r2SCAN meta-GGA run on austenitic GaMnNi2 finished: interband ε_2 at 3 eV = 8.0, interband ε_2 at 5 eV = 7.0